Q: What does r2SCAN+rVV10 give for the (110) surface of HfTiMoPd (space group P4mm) (6.8 Å film)?
A: The electronic density of states near the Fermi level (within about 0.2 eV) is 0.971 states/eV per atom.

Q: What does HSE06 give for the (1 0 0) surface of monoclinic Sc3Ir2Ga4 (space group C2/m, #12) (8.5 Å slab)?
A: The electronic density of states near the Fermi level (within about 0.2 eV) is 0.544 states/eV per atom.

Q: What does r2SCAN+D3(BJ) give for a sheet of HfTaNb2S8 (space group C2/m) (2 layers)?
A: The electronic density of states near the Fermi level (within about 0.2 eV) is 0.358 states/eV per atom.

Task: estimate the HSEsol result for the (10-10) surface of EuHgPb (space group P63mc) (17.2 Å film) (remark: doubtful).
Answer: electronic density of states near the Fermi level (within about 0.2 eV) 0.265 states/eV per atom

Q: What does r2SCAN-L give for the (1 1 0) surface of orthorhombic La3Pd2Au3 (space group Cmcm, #63) (7.7 Å slab)?
A: The electronic density of states near the Fermi level (within about 0.2 eV) is 0.679 states/eV per atom.

Task: estimate the HSE12s result for the (0 0 1) surface of orthorhombic Cu5Zn6 (space group Immm, #71) (11.3 Å slab).
Answer: electronic density of states near the Fermi level (within about 0.2 eV) 0.234 states/eV per atom

Q: What does HSE06 give for the (100) surface of TiPdNiAu (space group I-4m2) (11.5 Å film)?
A: The electronic density of states near the Fermi level (within about 0.2 eV) is 0.396 states/eV per atom.

Q: What does PBEsol give for rhombohedral LaCrAs2 (space group R-3m, #166)?
A: The electronic density of states near the Fermi level (within about 0.2 eV) is 0.230 states/eV per atom, the average Fermi velocity is 4.922 10⁵ m/s, the degree of spin polarisation around EF is -1.77 %, the modulus of rigidity (Hill average) is 46.67 GPa, the isotropic Young's modulus in the Voigt–Reuss–Hill (VRH) scheme is 119.0 GPa and the elastic constant C11 is 160.8 GPa.